DFT results

formula, symmetry, system, theory, remark, surface energy [J/m²]
BaTlAs(11-20) slab, P3m1, thickness t = 4.6 Å, DFT-LDA, doubtful: it includes the strain energy of another functional's geometry, 0.64
BaPdCuSb2(100) slab, P4/nmm, thickness t = 7.0 Å, TM, doubtful: it includes the strain energy of another functional's geometry, 0.91
Zn4SSe2Te, R3m, "(11-20) surface, 10.0 Å film", MACE-MPA-0 (machine-learned potential), -, 0.23
Nb5Ru6Pd, Immm, "(010) surface, 10.1 Å film", GGA-PBEsol, -, 2.63
ordered Hg0.6Zn0.4Te(100) slab, Imm2, thickness t = 6.7 Å, PET-OMAD-S (machine-learned potential), -, 0.22
ordered Sc0.5Al0.5N(001) slab, P4/nmm, thickness t = 8.4 Å, optB88-vdW, doubtful: it includes the strain energy of another functional's geometry, 1.22
HfGeN2O, Cc, "(010) surface, 9.3 Å film", MACE-MPA-0 (machine-learned potential), "doubtful: the cells may differ in a second way, such as a distortion that only some of them made, so their differences needn't come from the stated change", 1.25
Ta2WMoC4(11-20) slab, P3m1, thickness t = 5.9 Å, optB88-vdW, doubtful: it includes the strain energy of another functional's geometry, 3.33
FrAlGe(101) slab, P4/nmm, thickness t = 7.9 Å, HSE06 hybrid DFT, doubtful: it includes the strain energy of another functional's geometry, 0.36
Cs4ZnAs2(11-20) slab, R-3m, thickness t = 6.2 Å, optB88-vdW, doubtful: it includes the strain energy of another functional's geometry, 0.29
Y3Sc2InN6(100) slab, C2/m, thickness t = 5.0 Å, TM, doubtful: it includes the strain energy of another functional's geometry, 2.96
Mn2Rh3Ge(010) slab, Cmmm, thickness t = 19.2 Å, HSE06 hybrid DFT, doubtful: it includes the strain energy of another functional's geometry, 1.79
La2Zr3Zn2(11-20) slab, R3m, thickness t = 10.2 Å, HSE06 hybrid DFT, doubtful: it includes the strain energy of another functional's geometry, 1.23
NbPtSi(001) slab, Pnma, thickness t = 14.7 Å, DFT-LDA, doubtful: it includes the strain energy of another functional's geometry, 2.72
Y2Rh2In(010) slab, Immm, thickness t = 11.6 Å, r²SCAN+D3(BJ), -, 1.75
Sc3CoAl3Sn2(10-10) slab, P-62m, thickness t = 12.0 Å, r²SCAN+rVV10, -, 1.29
MgAgCu2(100) slab, I4/mmm, thickness t = 3.8 Å, PET-MAD-S 1.6 (machine-learned potential), -, 1.18
IrIn2O6(001) slab, P42/mnm, thickness t = 19.7 Å, r2SCAN meta-GGA, -, 1.68
BaCrS2, P4/nmm, "(100) surface, 9.1 Å film", GGA-PBEsol, -, 0.66
NiCu2Zn3(101) slab, P4/mmm, thickness t = 10.4 Å, DFT-LDA, doubtful: it includes the strain energy of another functional's geometry, 1.82
RbCuCl3 (rubidium copper trichloride), I4/mmm, "(100) slab, thickness t = 13.6 Å", MACE-MPA-0 (machine-learned potential), -, 0.08
Mg6Pt5Ag, P2/m, "(001) surface, 20.5 Å film", HISS, doubtful: it includes the strain energy of another functional's geometry, 1.34
Heusler ScPd2Sn, Fm-3m, "(110) surface, 9.2 Å film", GGA-PBEsol, -, 1.30
HfFeB4, Cmmm, "(010) surface, 9.0 Å film", GAM, -, 3.27
TiNb2Mo4Al(10-10) slab, R-3m, thickness t = 5.2 Å, r2SCAN meta-GGA, -, 2.67
Hf5C4N, I4/m, "(001) surface, 9.2 Å film", HSE03, doubtful: it includes the strain energy of another functional's geometry, 1.80
ordered Zr0.5Ti0.5C(11-20) slab, R-3m, thickness t = 4.8 Å, PET-OMat-S (machine-learned potential), -, 3.18
PdAu2(11-20) slab, R-3m, thickness t = 7.1 Å, HSE06 hybrid DFT, doubtful: it includes the strain energy of another functional's geometry, 1.23
KICl2 (potassium dichloroiodate(I)), C2/c, "(001) slab, thickness t = 8.7 Å", r2SCAN meta-GGA, -, 0.08
NiAgCu3, R3m, "(11-20) surface, 7.8 Å film", r2SCAN meta-GGA, -, 1.47
PtNi2Cu5, I4/mmm, "(100) surface, 5.4 Å film", r2SCAN meta-GGA, -, 2.00
MgAuAg3(110) slab, Cmcm, thickness t = 7.9 Å, HSE06 hybrid DFT, doubtful: it includes the strain energy of another functional's geometry, 1.04